Computed values

When the recoil ejection of SiHF from the surface of HF-treated Si(110) (starting termination of one H per top Si, uptake of 0.8 HF per nm²) (individual trajectory after a 6.557 eV surface-normal kick toward the vacuum on SiHF as a whole, linked to the slab by 2 Si–Si bonds, its Si located 1.45 Å below the uppermost atom, 1.25 nm² cell at 0 K) is calculated with r²SCAN molecular dynamics, the magnetic moment within the SiHF's atomic spheres (at 10.3 fs) is 0.00 μB, the magnetic moment within the SiHF's atomic spheres (at 22.3 fs) is 0.00 μB, the magnetic moment within the SiHF's atomic spheres (at 35.8 fs) is 0.00 μB, the magnetic moment within the SiHF's atomic spheres (at 55.3 fs) is 0.01 μB and the magnetic moment within the SiHF's atomic spheres (at 86.8 fs) is 0.01 μB.